DFT results

When Ti₂PtNiSi₂ (Pmn2₁, orthorhombic) is calculated with PET-OMat-S (machine-learned potential), the shear modulus (VRH average) is 88.60 GPa, the Young's modulus (Voigt–Reuss–Hill average) is 227.7 GPa, the Voigt-Reuss-Hill Poisson ratio ν_VRH is 0.285, the polycrystalline longitudinal elastic wave velocity vl is 6.091 km s⁻¹, the transverse elastic wave velocity in the polycrystal is 3.340 km s⁻¹ and the Debye temperature from elastic constants is 458.5 K. When SnSiO₄ (Cmmm, orthorhombic) is calculated with DFT (PBEsol), the shear modulus (VRH average) is 128.6 GPa and the Young's modulus (Voigt–Reuss–Hill average) is 327.6 GPa. We ran DFT (PBEsol) on In₂AlGaPAs₃ (Pmm2, orthorhombic) and found that its shear modulus (VRH average) is 34.34 GPa, its Young's modulus (Voigt–Reuss–Hill average) is 87.75 GPa, its excess enthalpy over a mechanical mixture of Pmm2 In₂Ga₂PAs₃ and Pmm2 In₂Al₂PAs₃ is 4.589 meV/atom, its Voigt-Reuss-Hill Poisson ratio ν_VRH is 0.278, its hardness (Vickers, empirical estimate) is 5.186 GPa and its polycrystalline longitudinal elastic wave velocity vl is 4.771 km s⁻¹. We ran PET-OMat-S (machine-learned potential) on rock-salt zinc oxide (Fm3̄m, cubic) and found that its shear modulus (VRH average) is 56.66 GPa, its Young's modulus (Voigt–Reuss–Hill average) is 152.1 GPa, its elastic constant C11 is 206.1 GPa, its elastic constant C12 is 137.2 GPa, its elastic constant C44 is 79.07 GPa and its Voigt-Reuss-Hill Poisson ratio ν_VRH is 0.342. In the lab, ZnO (P63mc) shows a Young's modulus of 123.5 GPa (bulk reference value, conventional grain size). In the lab, ZnO (wurtzite, P63mc) shows a Poisson's ratio of 0.353 (Voigt average from measured single-crystal stiffnesses). In the lab, ZnO (zincite, P63mc) shows a shear modulus of 46.8 GPa (298 K, isotropic average). When Cr₅Te₅S₃ (Cm, monoclinic) is calculated with SevenNet-l3i5 (machine-learned potential), the shear modulus (VRH average) is 22.25 GPa, the Young's modulus (Voigt–Reuss–Hill average) is 55.68 GPa and the maximum zone-centre vibrational frequency of the computational cell is 327.7 cm^-1. When Y3Th (Pm-3m) is calculated with PET-MAD-S 1.6 (machine-learned potential), the shear modulus (VRH average) is 18.57 GPa, the Young's modulus (Voigt–Reuss–Hill average) is 47.31 GPa, the maximum zone-centre vibrational frequency of the computational cell is 136.8 cm^-1, the mixing energy relative to Th and Y in the Fm3̄m structure is 6.742 meV/atom, the Voigt-Reuss-Hill Poisson ratio ν_VRH is 0.274 and the polycrystalline longitudinal elastic wave velocity vl is 3.060 km s⁻¹. When NaGeNO (Pca21) is calculated with DFT (PBEsol), the shear modulus (VRH average) is 48.45 GPa and the Young's modulus (Voigt–Reuss–Hill average) is 123.1 GPa. We ran DFT (PBEsol) on Si₂GeC (I2₁2₁2₁, orthorhombic) and found that its shear modulus (VRH average) is 90.35 GPa, its Young's modulus (Voigt–Reuss–Hill average) is 219.9 GPa and its excess enthalpy over a mechanical mixture of P4̄m2 Si₃Ge and P4̄m2 GeC₃ is -54.41 meV/atom. When K₃NaIn₂Al₂ (P4̄m2, tetragonal) is calculated with PET-MAD-S 1.6 (machine-learned potential), the shear modulus (VRH average) is 8.99 GPa, the Young's modulus (Voigt–Reuss–Hill average) is 23.85 GPa, the maximum zone-centre vibrational frequency of the computational cell is 202.4 cm^-1 and the excess enthalpy over a mechanical mixture of F4̄3m Na₂InAl and F4̄3m K₂InAl is 17.13 meV/atom. We ran PET-OMAD-S (machine-learned potential) on MoW₂GeSi₅ (Cm, monoclinic) and found that its shear modulus (VRH average) is 159.4 GPa, its Young's modulus (Voigt–Reuss–Hill average) is 380.0 GPa, its maximum zone-centre vibrational frequency of the computational cell is 414.3 cm^-1 and its excess enthalpy over a mechanical mixture of Cm W₃GeSi₅ and Cm Mo₃GeSi₅ is -0.761 meV/atom. We ran MACE-MPA-0 (machine-learned potential) on Ni (Fm-3m) and found that its shear modulus (VRH average) is 94.93 GPa, its Young's modulus (Voigt–Reuss–Hill average) is 248.4 GPa, its elastic constant C11 is 290.1 GPa, its elastic constant C12 is 179.1 GPa, its elastic constant C44 is 136.0 GPa and its Voigt-Reuss-Hill Poisson ratio ν_VRH is 0.308. In the lab, Ni (Fm-3m) shows a shear modulus of 78.5 GPa (fcc), a Young's modulus of 205 GPa (bulk), a C11 of 246.5 GPa (cubic, single crystal, 298 K), a C12 of 152 GPa (single crystal, 298 K), a C44 of 125 GPa (cubic, single crystal, 298 K) and a Poisson's ratio of 0.3 (annealed). When SnSiGe₂O₈ (Immm, orthorhombic) is calculated with SevenNet-l3i5+D3(BJ) (machine-learned potential), the shear modulus (VRH average) is 111.7 GPa, the Young's modulus (Voigt–Reuss–Hill average) is 284.5 GPa, the maximum zone-centre vibrational frequency of the computational cell is 861.5 cm^-1 and the excess enthalpy over a mechanical mixture of Cmmm SnGeO₄ and Cmmm SiGeO₄ is 48.38 meV/atom.